Calculations on Ru$_{2}$NiSi$_{2}$ (P3m1, #156) with MACE-MPA-0 (machine-learned potential) yield a lowest zone-center optical phonon frequency (negative if imaginary) of 72.80 cm^-1.
Calculations on Sr3Ta2ZrO9 (P-3m1) with GGA-PBEsol yield a lowest zone-center optical phonon frequency (negative if imaginary) of 62.31 cm^-1.
Calculations on zincblende Si$_{0.5}$Sn$_{0.5}$ (biaxial ε$_{∥}$ = +1.5%, (111) plane) with PET-OMat-S (machine-learned potential) yield a lowest zone-center optical phonon frequency (negative if imaginary) of 324.7 cm^-1.
Calculations on Y2Mn3CrSi4 (P-4m2) with SevenNet-l3i5 (machine-learned potential) yield a lowest zone-center optical phonon frequency (negative if imaginary) of 74.97 cm^-1.
Calculations on ZrGeSi$_{2}$O$_{8}$ (P3, #143) with PET-OMAD-S (machine-learned potential) yield a lowest zone-center optical phonon frequency (negative if imaginary) of -42.29 cm^-1.
With GGA-PBEsol, we obtain for BaIn3 (Pm-3m) a lowest zone-center optical phonon frequency (negative if imaginary) of 44.78 cm^-1.
With GGA-PBEsol, we obtain for La12NiAuIn4 (P-62m) a lowest zone-center optical phonon frequency (negative if imaginary) of -26.65 cm^-1.
With EAM (force field), we obtain for ZrTi$_{2}$W (P4/mmm, #123) a lowest zone-center optical phonon frequency (negative if imaginary) of 131.4 cm^-1.
Calculations on Lu$_{6}$Zn$_{4}$CdSi (Cmmm, #65) with GGA-PBEsol yield a lowest zone-center optical phonon frequency (negative if imaginary) of 46.77 cm^-1.
With GGA-PBEsol, we obtain for ordered In$_{0.5}$Ga$_{0.5}$As (P3m1, #156) a lowest zone-center optical phonon frequency (negative if imaginary) of 42.76 cm^-1.
With MACE-MPA-0 (machine-learned potential), we obtain for Ti$_{10}$Mn$_{8}$FeCo (I4/mmm, #139) a lowest zone-center optical phonon frequency (negative if imaginary) of 66.01 cm^-1.
Calculations on Li$_{2}$Cd$_{2}$PSb (R3m, #160) with GGA-PBEsol yield a lowest zone-center optical phonon frequency (negative if imaginary) of 47.41 cm^-1.
Calculations on Zr$_{2}$Co$_{2}$GeSb (I$\bar{4}$2d, #122) with MACE-MPA-0 (machine-learned potential) yield a lowest zone-center optical phonon frequency (negative if imaginary) of 93.20 cm^-1.
With MACE-MPA-0 (machine-learned potential), we obtain for Li$_{2}$HgSiS$_{3}$Se (Cm, #8) a lowest zone-center optical phonon frequency (negative if imaginary) of 43.46 cm^-1.
With HSE06+D3(BJ), we obtain for urea phase IV (CH$_{4}$N$_{2}$O) (at 1 GPa) a lowest zone-center optical phonon frequency (negative if imaginary) of 105.5 cm^-1.
Calculations on Zn2GaAl (C2/m) with PET-MAD-S 1.6 (machine-learned potential) yield a lowest zone-center optical phonon frequency (negative if imaginary) of 54.07 cm^-1.